2H-AlN, zinc substitutional on aluminum complexed with a zirconium substitutional on aluminum (Zn_{Al}–Zr_{Al}), charge -1, spin 1/2, about Cs symmetry, nucleus: Al with 4 N at 1.86 to 1.91 Å, 3.32 Å from the atom with the most spin, mean of 2 alike; DD-PBE0 on HSE06 geometries (remark: the isotropic part lacks core polarization); isotropic ²⁷Al hyperfine coupling a: 11.7 MHz; axial ²⁷Al hyperfine coupling b (A∥ = a + 2b): 1.18 MHz
α-Al2O3, molybdenum interstitial (Mo_{i}), charge +2, spin 1, about S6 symmetry, nucleus: Al with 6 O at 1.79 to 2.13 Å, 2.3 Å from the atom with the most spin, mean of 2 alike; DD-PBE0 on HSE06 geometries (remark: the isotropic part lacks core polarization); isotropic ²⁷Al hyperfine coupling a: -19.4 MHz; axial ²⁷Al hyperfine coupling b (A∥ = a + 2b): 0.55 MHz
HfZrO4 (space group Pc), Al on Hf's site next to N on O's site, polar orthorhombic phase, Hf and Zr in alternate (001) planes, charge -1, spin 1/2, on the O site with 2 Hf and 1 Zr at a mean 2.11 Å, about C1 symmetry, nucleus: Al with 5 O at 1.91 to 2.06 Å and 1 N at 1.97 Å, part of the defect, 1.97 Å from the atom with the most spin; HSE (remark: this charge is never the stable one; the isotropic part lacks core polarization); isotropic ²⁷Al hyperfine coupling a: -36.4 MHz; axial ²⁷Al hyperfine coupling b (A∥ = a + 2b): 0.89 MHz